DFT results

Calculations on a neutral Si vacancy (4-fold site) in Ta2RuNiSi2 [R3m] (24-atom cell, from the pure elements) with r2SCAN+rVV10 yield a formation enthalpy of 4.63 eV.